First-principles data

Calculations on a substitutional Ru impurity (RuAl) in fcc Al with r²SCAN (remark: the same calculation in PBEsol missed its lab check) yield a V_rel of -7.8 Å^3, a strain derivative of the formation energy under tensile biaxial strain in the (111) plane of 53 meV/% and a slope of defect formation energy vs. axial tensile strain, uniaxial stress in the [100] direction of 15 meV/%.
Calculations on a Si-on-Ni antisite (SiNi) in NiSi [Pnma, no. 62] with r²SCAN yield a relaxation volume V_rel calculated with a supercell of 96 lattice sites of 6.0 Å^3 and a Bader net charge of the silicon atom in the antisite defect of 0.16 e.
Calculations on Mg on the Zn site (MgZn) in wurtzite ZnO (lowest-energy configuration for each charge state) with r²SCAN (remark: not checked against measurements) yield a V_rel (q = 0) of 0.0 Å^3, a strain derivative of the formation energy in charge state 0 under tensile biaxial strain in the (001) plane of -6 meV/% and a dE_f/dε (uniaxial stress ∥ [100], tensile ε > 0, q = 0) of -1 meV/%.
With r²SCAN, we obtain for Cl trapped at a vacancy of Al in CoAl [Pm-3m, no. 221] (Cl coordinated by 8 Co and 1 Al) (remark: run without spin, though r2SCAN would give the crystal moments; rough, from a coarse k-mesh) a V_rel of 6.1 Å^3.
Calculations on Cr on Au's site in Au [Fm-3m] with PBEsol (remark: this method missed its lab check) yield a V_rel of -2.2 Å^3, a strain derivative of the formation energy under tensile biaxial strain in the (111) plane of 15 meV/% and a slope of defect formation energy vs. axial tensile strain, uniaxial stress in the [100] direction of 2 meV/%.
Calculations on a Si-on-Ti antisite (SiTi) in TiSi2 [Fddd, no. 70] (axes labelled so that c > b > a) with r²SCAN yield a relaxation volume V_rel calculated with a supercell of 96 lattice sites of 1.2 Å^3 and a Bader net charge of the silicon atom in the antisite defect of -0.06 e.
Calculations on Lu vacancy in LuSi [Cmcm] with r²SCAN yield a relaxation volume V_rel calculated with a supercell of 192 lattice sites of -1.9 Å^3 and a minimum distance between the vacant lattice site and Si of 2.82 Å.
With HSE06, we obtain for Al on the Si site (AlSi) in sinoite (Si2N2O) (lowest-energy configuration for each charge state) (remark: not checked against measurements) a V_rel (q = 0) of 6.5 Å^3.
With DD-r²SCAN, we obtain for interstitial F in monoclinic HfO2 [P21/c] (in its lowest form at each charge) (remark: not checked against measurements) a relaxation volume in charge state -1 with the Fermi level at the valence band maximum of 4.1 Å^3, a trace of the relaxation volume tensor for q = -1, EF at the CBM of 2.9 Å^3, a ∂E^f/∂ε_biax, (001) plane, tensile ε > 0, q = -1, EF = VBM of 4 meV/% and a ∂E_form/∂ε for [100] uniaxial loading with free lateral relaxation, tensile strain positive, charge -1, Fermi energy at the VBM of -23 meV/%.
With r²SCAN, we obtain for a defect pair of Al on the Hf site and F on the O site (AlHf–FO) in ordered Hf0.5Zr0.5O2 [Pc, no. 7] (ordered alloy, ground-state structure in each charge state) (remark: not checked against measurements) a relaxation volume in charge state -1 with the Fermi level at the valence band maximum of 0.9 Å^3 and a trace of the relaxation volume tensor for q = -1, EF at the CBM of -1.1 Å^3.
With DD-r²SCAN, we obtain for C on the Si site (CSi) in β-Si3N4 (lowest-energy configuration for each charge state) (remark: not checked against measurements) a relaxation volume in charge state +1 with the Fermi level at the valence band maximum of -4.7 Å^3 and a trace of the relaxation volume tensor for q = +1, EF at the CBM of -2.4 Å^3.
With r²SCAN, we obtain for F on the O site (FO) in HfSiO4 [I41/amd, no. 141] (lowest-energy configuration for each charge state) (remark: not checked against measurements) a relaxation volume in charge state +1 with the Fermi level at the valence band maximum of 1.0 Å^3, a trace of the relaxation volume tensor for q = +1, EF at the CBM of 5.0 Å^3, a ∂E^f/∂ε_biax, (001) plane, tensile ε > 0, q = +1, EF = VBM of -17 meV/%, a rate of change of the formation energy with uniaxial-stress tensile strain along [100], q = +1, Fermi energy at the valence band edge, lowest value over orientations of -37 meV/% and a maximum strain derivative of the defect formation energy over orientations, uniaxial tension along [100], charge state +1, Fermi level at the VBM of 20 meV/%.